Lu6CoO12 (R-3) / HSE06 hybrid DFT (remark: doubtful: the run may have ended in a false, metastable or unconverged electronic or spin state) / calculated E_gap 0.0 eV
trigonal Sn2TiSe6 (P-31m, #162), in the unit cell of TiSn2S6 / mTASK / calculated E_gap 0.3 eV
rhombohedral PtZnLa2O6 (R-3, #148) / HSE06 hybrid DFT / calculated E_gap 3.5 eV
calomel (HgCl) / DFT-LDA / calculated E_gap 2.5 eV [observed: band gap = 3.5 eV]
tetragonal AuCs5O2Te (P4/mmm, #123) / HSE06 hybrid DFT / calculated E_gap 2.2 eV
beta1-AlCu3 (Fm-3m, #225), uniaxial strain ∥ [001]: +1% / HSE06 hybrid DFT / calculated E_gap 0.0 eV
rhombohedral In2GaRbCl6 (R3, #146), in the unit cell of RbScIn2Cl6 / HSE06 hybrid DFT / calculated E_gap 4.0 eV
rhombohedral SnLiF3 (R3m, #160), in the unit cell of LiGeF3 / HSE06 hybrid DFT / calculated E_gap 4.8 eV